crystal & space group & functional & maximum local magnetic moment [μB] & magnetization [T] & energy of the lowest non-ferromagnetic order relative to the ferromagnetic state [meV per magnetic atom] \\
\hline
CsRb₂F₆ & Immm & PBE0 & 0.48 & 0.00 & 0.0 \\